Pt2CoPdNi4Si4 (Fmm2); r²SCAN; density of states within about 0.4 eV of the Fermi level: 0.375 states/eV per atom
Al2W2O7 (C2/m); GGA-PBEsol; density of states within about 0.4 eV of the Fermi level: 0.234 states/eV per atom